Ag at the Σ9 (221)[1-10] symmetric tilt grain boundary in fcc Cu, number of solute atoms per unit GB area = 1.3 nm⁻²; RPBE (remark: the same calculation in r2SCAN missed its lab check); solute segregation energy from its most stable site in bulk Cu to the most favourable segregation site (negative for exothermic segregation): -0.19 eV
amorphous ternary oxide containing indium and zinc in a mole ratio of 1 to 3, In atom (bonded to 4 O and 1 H; to 5 O without the defect; 2.09 Å from the defect) at interstitial H (charge -1; as H on metal; nearest metals In at 2.0 Å, In at 2.1 Å, Zn at 2.4 Å, Zn at 2.6 Å and Zn at 2.7 Å); LAK on r2SCAN geometries (remark: such values missed their lab check, which had only other elements; a learned potential made the glass; usually not the lowest form at this charge; the sign means little, as η is near 1); ¹¹⁵In NQCC (C_Q): -241 MHz
gas-phase reaction YCl3(NH2Me) → YCl3 + MeNH2; r2SCAN-D4//PBE0-D3(BJ) (remark: not checked against measurements); bond dissociation enthalpy at 298 K: 153.6 kJ mol⁻¹
cyclo[CCH(O)CHCHCHCH] adsorbed on Ir(211); rev-vdW-DF2; sum of net atomic Bader charges over the adsorbate: -0.78 e; ΔΦ_ads at an area of 1.09 nm² per adsorbate: -0.64 eV; maximum harmonic vibrational wavenumber of the adsorbate: 3008 1/cm
a-SiN:H with 20 at.% H (Si44N62H26 model), reaction Si-H + NH3 → Si-NH2 + H2 of one molecule with one Si-H bond, for one 1.48 Å bond picked to give a low-energy transition state, where H bonded to 1 Si is displaced from a four-coordinate Si (H at 1.48 Å, N at 1.72, 1.73 and 1.75 Å); r2SCAN+rVV10 (remark: barely checked against measurements; the glass is a bond-switching model; probably about 0.2 eV too low, to judge by coupled cluster on molecules; the highest of 2 saddles); transition state energy E_TS (referenced to the free gas and pristine glass): 0.92 eV; activation energy relative to the molecule's lowest-energy state next to the bond: 0.65 eV
gas-phase dissociation BCl2(dmp) → BCl2 + dmp, dmp: 3-dimethylaminopropyl; r2SCAN-D4//ωB97X-D3(BJ) (remark: not checked against measurements); bond dissociation energy at 0 K: 4.93 eV
gaseous GeClI⁺, doublet, cation of: chloroiodogermylene; ωB97X-D3(BJ); Hirshfeld charge of the germanium atom: 0.62 e; Hirshfeld charge of the chlorine atom: 0.07 e; Hirshfeld charge of the iodine atom: 0.31 e; Hirshfeld spin on Ge: 0.48; Hirshfeld spin on Cl: 0.16; Hirshfeld spin on I: 0.36
gas-phase reaction AlMeCl2 + H2O → AlMeCl(OH) + HCl; ωB97M-V; magnitude of the imaginary vibrational frequency at the first-order saddle point: 269 1/cm; breaking O-H bond length in the transition state: 1.578 Å; breaking Al-Cl bond length in the transition state: 2.543 Å; d_TS(Cl-H), forming bond: 1.370 Å; d_TS(Al-O), forming bond: 1.764 Å
RP-type layered perovskite Sr5Ti4O13, (001) film at -1% biaxial strain, space group Ccce; r2SCAN+rVV10 (remark: not checked against measurements); O contribution to the valence band maximum: 0.97; Ti-projected weight of the conduction band edge: 0.95
SrTiO3 in its perovskite form, (110) film clamped to the lattice of SrNbO3, space group Cc, pseudocubic axes a ≤ b; LDA (remark: the same calculation in PBEsol on the r2SCAN+rVV10 structure missed its lab check; its symmetry isn't settled); high-frequency dielectric constant along a: 6.03; b-axis optical permittivity: 6.03; optical-frequency dielectric constant for E ∥ c: 5.69
TiN(100) at zero adsorbate coverage, etch step *NH2 + *NH → *N + NH3(g) (NH3 forming from NH2 and a neighbouring NH; once the site has reacted with 3 HCl), lateral cell area of 1.16 nm²; r2SCAN+rVV10 (remark: the saddle covers only a later part of the step); TS Bader partial charge on the reacting H atom: 0.46 e
the aqueous cleavage of the Si-O bond of Si(CH3)3-OH (a cluster model of a low-k organosilicate) by F⁻, 3 further explicit waters, etchant at 1 mol/L, associative path; ωB97M-V/SMD//B3LYP-D4 (remark: this method missed its lab check; the change with temperature is unreliable); effective activation Gibbs energy at 80 °C (maximum rise above the lowest preceding minimum, reactants included): 107.1 kJ mol⁻¹; log10 of the per-bond transition state theory rate in s⁻¹ at 80 °C in 1 M etchant: -3.0
splitting of Ta(HN(CH3)2)(NH2) into Ta(NH2) and HN(CH3)2 (all species adsorbed) on nitrogen-terminated epsilon-TaN(10-11); optB88-vdW//rev-vdW-DF2 (remark: the same calculation in rev-vdW-DF2 missed its lab check; the barrier may be too low, as DFT didn't follow the whole path); forward barrier E_a,fwd, referenced to the adsorbed reactant: 1.10 eV
formation of [FeCl2(H2O)4]⁺ from [FeCl(H2O)5]²⁺ and Cl⁻ in water with loss of H2O; PBE0-D3(BJ)/SMD//B3LYP-D4 with 12 explicit outer waters (remark: the same calculation in ωB97M-V/SMD missed its lab check; the method's mean absolute error on like measurements is 2.2 log units); log10 of the stability constant at 25 °C: -2.3
polar orthorhombic (Pca21) ZrO2 with Y on 3.12% of the cation sites and V on 3.12% of the cation sites, stress-free, one quasi-random Zr30YVO64 cell; r2SCAN+rVV10; mean Bader net atomic charge on yttrium: 2.25 e; mean Bader net atomic charge on zirconium: 2.69 e; mean Bader net atomic charge on vanadium: 2.36 e; mean Bader net atomic charge on oxygen: -1.33 e
bare Ru(0001) surface relative to amorphous SiO2 with 4.1 OH nm⁻², initial uptake of dicarbonyl(cyclopentadienyl)(ethyl)ruthenium after the inhibitor aniline (100 Pa; a layer with a one-molecule gap in each cell wherever it stays), precursor gas at 10 Pa; transition-state theory on optB88-vdW//r2SCAN+rVV10 (no better than guessing on published processes) (remark: r2SCAN+rVV10 missed its lab check on sticking probabilities; first steps on ideal surfaces, not a film's selectivity; one patch of a glass that a learned potential made; the slab has a lower form; this approach missed its lab check on selectivity; uptake on Ru(0001) may be too high; uptake on SiO2 is rough); log10 of the relative uptake rate on Ru(0001) versus SiO2 at 150 °C: 3.1; log10 of the relative uptake rate on Ru(0001) versus SiO2 at 250 °C: 3.5; log10 of the relative uptake rate on Ru(0001) versus SiO2 at 350 °C: 3.8
gas-phase reaction BiCl3 + H2O → BiCl2(OH) + HCl; ωB97M-V//PBE0-D3(BJ) (remark: not checked against measurements; the saddle lies below the separated products; the barrier from the reactants' complex may be much higher); ΔH‡ (298 K), one step, relative to separated reactants: 36.3 kJ mol⁻¹; one-step Gibbs free energy barrier at 298 K and 1 bar relative to the separated reactants: 78 kJ mol⁻¹; one-step Gibbs free energy barrier at 500 K and 1 bar relative to the separated reactants: 107 kJ mol⁻¹; one-step Gibbs free energy barrier at 700 K and 1 bar relative to the separated reactants: 136 kJ mol⁻¹
aqueous conversion of [Co(C3H2O4)(OH)(H2O)3]⁻ (octahedral, quartet, ligand bound by 2 carboxyl O) to [Co(C3H2O4)(OH)(H2O)]⁻ (tetrahedral, quartet, ligand bound by 2 carboxyl O), balanced by liquid water; ligand, in any protonation state: malonate; ωB97M-V/SMD//B3LYP-D4 with no outer waters (remark: not checked against measurements); standard Gibbs energy change (ΔG°, 25 °C): -11.4 kJ mol⁻¹
baddeleyite-type hafnium oxide, tungsten replacing hafnium, charge -1, spin 3/2, about C1 symmetry, nucleus: W with 7 O at 2.03 to 2.72 Å, part of the defect and with the most spin; DD-PBE0 on HSE06 geometries; Voronoi atomic spin population ρ: 2.244 electrons
non-crystalline SiO2 with 4.1 surface OH groups per square nanometer, reaction [C2H2N3]* + Hf(NMe2)4 → NMe2* + [C2H2N3]Hf(NMe2)3 (Hf(NMe2)4 = tetrakis(dimethylamido)hafnium) at a full inhibitor layer of 1,2,4-triazole (bound by triazole + OH* → C2H2N3* + H2O; 3.4 per nm²), less one molecule per cell,, surface cell area 1.45 nm², p = 10 Pa; transition-state theory on optB88-vdW//r2SCAN+rVV10 (remark: not checked against measurements; one patch of a glass that a learned potential made; the slab has a lower form; with estimated vibrations); common logarithm of the forward reaction rate coefficient (per second, from the adsorbed state) at 250 °C: 9.7
SiCl2⁺ + NH2 + 2e⁻ channel in electron ionization of gas-phase SiCl2(NH2); B2GP-PLYP-D3(BJ)//ωB97X-D3(BJ) (remark: not checked against measurements); thermochemical threshold E_th(0 K): 12.27 eV
gas-phase dissociation MgCl(OMe)⁺ → MgCl⁺ + OCH3; ωB97M-V//ωB97X-D3(BJ) (remark: not checked against measurements); dissociation energy (T = 0 K): 2.20 eV
amorphous form of Ga2O3, Ga atom (neighbours O at 1.88, 1.89, 1.90, 2.01 and 2.09 Å; nearest metal Ga at 2.80 Å; 4.26 Å from the defect) at an O vacancy (charge +1; the missing O was bonded to 2 Ga; nearest metals Ga at 1.8 Å, Ga at 1.9 Å, Ga at 2.6 Å, Ga at 3.6 Å and Ga at 3.6 Å); LAK on r2SCAN geometries (remark: not checked against measurements; a learned potential made the glass; the structure isn't a minimum in HSE06; the isotropic part lacks core polarization; this form is never the stable one in HSE06); ⁶⁹Ga Fermi-contact hyperfine constant: 24.9 MHz; ⁶⁹Ga principal HFCC (smallest in magnitude): 23.2 MHz; intermediate-magnitude principal value of the ⁶⁹Ga hyperfine tensor: 23.4 MHz; principal ⁶⁹Ga HFCC (largest in magnitude): 28.0 MHz
protonolysis channel of the gas-phase MoCl4 + HN(CH3)2 reaction leading to Mo(N(CH3)2)Cl3 + HCl; ωB97X-D3(BJ); length of the first reactant's molybdenum–chlorine bond undergoing reaction: 2.22 Å; Mayer bond order of the first reactant's reacting molybdenum–chlorine bond: 1.12; q(Mo) (Hirshfeld, reactant 1): 0.61 e; length of the hydrogen–nitrogen bond that reacts in the second reactant: 1.01 Å; Mayer bond order of the reacting H-N bond in the second reactant: 0.98
ZnO(10-10) (wurtzite, clean surface), Mo atom (in MoO2; bonded to 2 O, and to 3 O of the surface) of the adsorbed product of the step MoO2Cl* → MoO2* + Cl* (earlier: MoO2Cl2 dissociates at its bond to Cl), 0.75 nm⁻² coverage; r2SCAN ΔSCF on r2SCAN+rVV10 geometries (remark: its lab check passed, but had no case like this; its calibration, in a metal, may not carry over; the product may have lower forms; less sure, as electrons probably drifted into a level that the hole pulls down; functionals disagree widely; less sure for a transition metal in a compound); molybdenum 3d5/2 ionisation energy referred to the adsorbate-free surface's vacuum level after calibration against a single measured line: 236.88 eV
amorphous Ga-Zn oxide (Ga:Zn = 1:5), O atom (bonded to 4 Zn; 3.09 Å from the defect) at an O vacancy (charge +2; the missing O was bonded to 1 Ga and 3 Zn; nearest metals Zn at 2.1 Å, Zn at 2.2 Å, Zn at 2.3 Å, Ga at 2.4 Å and Zn at 3.5 Å); r2SCAN (remark: such values missed their lab check; a learned potential made the glass; includes a lasting rearrangement of the glass); C_Q(¹⁷O): 2.57 MHz; quadrupolar asymmetry parameter η_Q: 0.56
β-silicon nitride, yttrium replacing silicon, charge 0, spin 1/2, about Cs symmetry, nucleus: N with 3 Si at 1.75 to 1.78 Å, 2.84 Å from the atom with the most spin, mean of 2 alike; PBEsol on HSE06 geometries; isotropic hyperfine parameter A_iso of ¹⁴N: 4.88 MHz; nitrogen-14 anisotropic hyperfine parameter (A∥ − a)/2: 4.76 MHz; quadrupolar coupling constant C_Q for nitrogen-14: -1.27 MHz; Voronoi atomic spin population ρ: 0.091 electrons
cyclo[C(CH2CH3)CH2CH2CH2CH2CH]* + * → cyclo[C(CH2CH3)CH2CH2CH2CHCH]* + H* over Mo(321); rev-vdW-DF2; C-H bond length in the transition state (breaking bond): 1.53 Å; abs(ν_imag) at the TS, rigid slab: 953 1/cm; transition-state net Bader charge of the adsorbate: -0.79 e; change in forward activation energy on including zero-point energy: -0.15 eV
a-InGaZnO4 obtained at a quenching rate of 3 K ps⁻¹, O atom (bonded to 1 In, 1 Ga and 1 Zn; 2.47 Å from the defect) at interstitial H (charge -1; as H on metal; nearest metals Zn at 1.7 Å, In at 2.0 Å, Ga at 2.4 Å, Zn at 3.0 Å and Ga at 3.1 Å); HSE06 on r2SCAN geometries (remark: such values missed their lab check; a learned potential made the glass; usually not the lowest form at this charge); C_Q(¹⁷O): 5.55 MHz
bcc W Σ7(321)[-111] symmetric tilt GB with Co solute, substitutional (W replaced), solute loading 5.32 atoms per nm²; r2SCAN (remark: the solute changed the boundary's structure); min. Co-W interatomic distance, d_min: 2.37 Å; min. Co-Co interatomic distance, d_min: 2.74 Å; Bader charge on the cobalt solute: -0.53 e; expansion normal to the boundary relative to the clean boundary: -0.38 Å
copper dialuminide in I4/mcm, freestanding 0.75-nm-thick (101)-oriented thin film, atomic layers: 12, termination: Al on Cu (both faces), unrelaxed first interlayer spacing: 0.34 Å, temperature: 300 K, current direction: [1-1-1]; PBEsol on rescaled r2SCAN geometries (remark: not checked against measurements); G_ball/W (ΔE_F = -0.2 eV): 6.74 G₀/nm; G_ball/W (ΔE_F = -0.1 eV): 6.41 G₀/nm; G_ball/W (ΔE_F = +0.1 eV): 7.27 G₀/nm; G_ball/W (ΔE_F = +0.2 eV): 7.85 G₀/nm
4H-silicon carbide, rhodium replacing silicon, minimum-energy configuration at every charge state; HSE06 (remark: not checked against measurements); Fermi level above E_V at which the stable charge state changes between 0 and -1, for a hydrostatic volume change of -1.5%: 2.228 eV; Fermi level above E_V at which the stable charge state changes between 0 and -1, for a hydrostatic volume change of +1.5%: 2.177 eV; thermodynamic transition level ε(0/-1) relative to the valence band maximum under -2% biaxial strain in the (001) plane: 2.246 eV; thermodynamic transition level ε(0/-1) relative to the valence band maximum under +2% biaxial strain in the (001) plane: 1.946 eV; CTL (0/-1) from the valence band edge at -1% strain, [100] uniaxial loading, most favourable orientation: 2.122 eV; CTL (0/-1) from the valence band edge at +1% strain, [100] uniaxial loading, most favourable orientation: 2.097 eV